ordered Ga0.25Al0.75P in Pmm2, Al_{Ga} (q = 0) center, under -0.75% of biaxial strain in the (100) plane ({110} on the underlying cubic axes), 32-atom cell by EV93 -> median of the optical transition energies 5.035 eV
Ba6NiAu in P-31c, (11-20) surface, 7.7 Å film by r²SCAN -> work function φ 2.28 eV
PdCuSn4 in Fmmm, Pd_{Cu} (q = 0) center, 24-atom cell by BEEF-vdW -> near-Fermi-level density of states (DOS, window half-width ≈ 0.4 eV) 0.421 states/eV per atom
ilmenite-type zinc metasilicate in R-3, Ni_{Zn} center, 1 in 8 by SCAN+rVV10 -> theoretical largest spacing between adjacent energy levels near the Fermi level 3.541 eV, theoretical HOMO-LUMO gap 3.541 eV
Li3RhH4 in Cmcm, V_{H} (q = 0) center (site 2 of 2), 48-atom cell, from the pure elements by vdW-DF (remark: doubtful: it includes the strain energy of another functional's geometry) -> E_f 1.46 eV
BaRhTeO6 in P312, (11-20) face, 10.5 Å film by GGA-PBEsol -> magnetic moment 0.00 μB per atom
SrMg5In2 in Immm, neutral Mg-on-In antisite, 24-atom cell by HSE -> near-Fermi-level density of states (DOS, window half-width ≈ 0.4 eV) 0.345 states/eV per atom
Ti2TaCo3 in Imma, (001) surface, 17.6 Å film by GGA-PBEsol -> work function φ 4.42 eV
Ta2Ru5As in Pbam, (100) surface, 8.1 Å film by HSE -> near-Fermi-level density of states (DOS, window half-width ≈ 0.2 eV) 0.464 states/eV per atom
MgZn2WO6 in R3, Cu_{Zn} center (3-fold site), 1 in 8 by r²SCAN -> total spin magnetic moment of the cell 1 Bohr magnetons, largest local magnetic moment (spin contribution) 0.657 Bohr magnetons
YZr3 in P63/mmc, (0001) surface, 7.8 Å film by mBEEF -> near-Fermi-level density of states (DOS, window half-width ≈ 0.2 eV) 1.621 states/eV per atom
Si6Ge5Sn in P-4m2, Sb_{Ge} center (site 3 of 3), 1 in 20 by r2SCAN+SOC (remark: doubtful: it includes the strain energy of another functional's geometry) -> substitution energy E_sub 0.99 eV